Within r²SCAN+rVV10, the reaction Al-N + H2 → Al-H + H-N of one molecule with one Al-N bond in amorphous Al3O3N (at one 1.93 Å bond picked for a low product, with the attacked Al bonded to 2 O and 2 N, and the leaving N to 4 Al at angles of 100°, 107° and 107° to the bond, in the product) (remark: a learned potential made the glass; other bonds change too) is found to have a net Bader charge of the aluminum atom under attack of 2.42 e, a QTAIM charge of the leaving N atom of -1.95 e, an AIM charge on the attacking hydrogen atom from the reactant molecule of -0.80 e and a QTAIM charge of the transferred H atom of 0.35 e.